## Ru2Al3 intermetallic [I4/mmm], Pt at the Al position (next to 6 Al and 8 Ru), 16.7% Pt doping
PBEsol+DMFT results
largest screened d-shell local moment in the paramagnetic phase: 0.091 μ_B
largest unscreened (instantaneous) d-shell local moment: 1.435 μ_B

## zirconium titanium oxide Zr2TiO4 [Fmmm]
PBEsol+DMFT results
largest screened d-shell local moment in the paramagnetic phase: 0.303 μ_B
largest unscreened (instantaneous) d-shell local moment: 1.453 μ_B
quasiparticle mass enhancement: 1.316

## TiTaO4 [P2/c], (010) surface, 16.9 Å film
PBEsol+DMFT results
largest screened d-shell local moment in the paramagnetic phase: 0.936 μ_B
largest unscreened (instantaneous) d-shell local moment: 1.329 μ_B

## Zr2VFe3 [P63/mmc], Sn substituting for V, 1 in 6
PBEsol+DMFT results
largest screened d-shell local moment in the paramagnetic phase: 0.627 μ_B
largest unscreened (instantaneous) d-shell local moment: 1.900 μ_B

## SrNbO3 [I4/mcm], (100) surface, 5.7 Å film
PBEsol+DMFT results
largest screened d-shell local moment in the paramagnetic phase: 0.476 μ_B
largest unscreened (instantaneous) d-shell local moment: 1.509 μ_B
quasiparticle mass enhancement: 1.513

## wolframite-type NiWO4, Sc at the W position, site fraction 1/4
PBEsol+DMFT results
remark: not the ground state
largest screened d-shell local moment in the paramagnetic phase: 1.788 μ_B
largest unscreened (instantaneous) d-shell local moment: 1.853 μ_B

## thallium manganese tin bromide Tl2MnSnBr6 [R-3]
PBEsol+DMFT results
largest screened d-shell local moment in the paramagnetic phase: 4.824 μ_B
largest unscreened (instantaneous) d-shell local moment: 4.842 μ_B

## RuIr4Co3 [P4/mmm]
PBEsol+DMFT results
largest screened d-shell local moment in the paramagnetic phase: 0.593 μ_B
largest unscreened (instantaneous) d-shell local moment: 1.611 μ_B
quasiparticle mass enhancement: 1.613

## MnPt7Ge2 [I4/mmm], (100) surface, 3.9 Å film
PBEsol+DMFT results
largest screened d-shell local moment in the paramagnetic phase: 4.213 μ_B
largest unscreened (instantaneous) d-shell local moment: 4.281 μ_B

## Hf2MnRh intermetallic [P4/mmm], (110)-oriented surface, 8.9 Å thick film
PBEsol+DMFT results
largest screened d-shell local moment in the paramagnetic phase: 1.997 μ_B
largest unscreened (instantaneous) d-shell local moment: 2.619 μ_B
quasiparticle mass enhancement: 2.554

## Fe2CoGaC [P2/m], B substituting for C, 1 in 6
PBEsol+DMFT results
largest screened d-shell local moment in the paramagnetic phase: 1.068 μ_B
largest unscreened (instantaneous) d-shell local moment: 1.992 μ_B

## Fe2Co2Al7 intermetallic [C2/m], Pt at the Fe position, site fraction 1/6
PBEsol+DMFT results
largest screened d-shell local moment in the paramagnetic phase: 0.621 μ_B
largest unscreened (instantaneous) d-shell local moment: 1.754 μ_B

## Fe7Ir intermetallic [P4/mmm], Cu at the Ir position, site fraction 1/4
PBEsol+DMFT results
largest screened d-shell local moment in the paramagnetic phase: 1.992 μ_B
largest unscreened (instantaneous) d-shell local moment: 2.442 μ_B

## BaCoNiP2 [I-4m2], (100) surface, 5.7 Å film
PBEsol+DMFT results
largest screened d-shell local moment in the paramagnetic phase: 0.171 μ_B
largest unscreened (instantaneous) d-shell local moment: 1.401 μ_B
quasiparticle mass enhancement: 1.193

## FePt2Ni2 intermetallic [R3m], (11-20)-oriented surface, 5.3 Å thick film
PBEsol+DMFT results
largest screened d-shell local moment in the paramagnetic phase: 2.889 μ_B
largest unscreened (instantaneous) d-shell local moment: 3.012 μ_B

## inverse Heusler Mn2CoAl [F-43m], Hf at the Al position, site fraction 1/8
PBEsol+DMFT results
largest screened d-shell local moment in the paramagnetic phase: 2.553 μ_B
largest unscreened (instantaneous) d-shell local moment: 2.970 μ_B

## CuAl2-type FeGe2, Rh at the Ge position, site fraction 1/16
PBEsol+DMFT results
largest screened d-shell local moment in the paramagnetic phase: 1.000 μ_B
largest unscreened (instantaneous) d-shell local moment: 1.948 μ_B

## HfFe6Ga6 intermetallic [Immm], neutral Hf-on-Ga antisite (site 1 of 3), 26-site supercell
PBEsol+DMFT results
largest screened d-shell local moment in the paramagnetic phase: 1.654 μ_B
largest unscreened (instantaneous) d-shell local moment: 2.254 μ_B

## MoCo2Pt [I-4m2]
PBEsol+DMFT results
largest screened d-shell local moment in the paramagnetic phase: 0.620 μ_B
largest unscreened (instantaneous) d-shell local moment: 1.790 μ_B
quasiparticle mass enhancement: 1.758

## lanthanum rhodium cobalt boride LaRh2CoB [P2/m]
PBEsol+DMFT results
largest screened d-shell local moment in the paramagnetic phase: 0.782 μ_B
largest unscreened (instantaneous) d-shell local moment: 1.514 μ_B

## barium iron tin oxide Ba3Fe2SnO9 [P4/mmm]
PBEsol+DMFT results
largest screened d-shell local moment in the paramagnetic phase: 3.845 μ_B
largest unscreened (instantaneous) d-shell local moment: 3.996 μ_B

## FeIr4Co3 intermetallic [I4/mmm]
PBEsol+DMFT results
largest screened d-shell local moment in the paramagnetic phase: 1.829 μ_B
largest unscreened (instantaneous) d-shell local moment: 2.398 μ_B

## SrNi2Al9 intermetallic [P6/mmm]
PBEsol+DMFT results
largest screened d-shell local moment in the paramagnetic phase: 0.039 μ_B
largest unscreened (instantaneous) d-shell local moment: 0.943 μ_B

## magnesium nickel phosphide MgNi4P2 [P4_2/mnm]
PBEsol+DMFT results
largest screened d-shell local moment in the paramagnetic phase: 0.056 μ_B
largest unscreened (instantaneous) d-shell local moment: 0.987 μ_B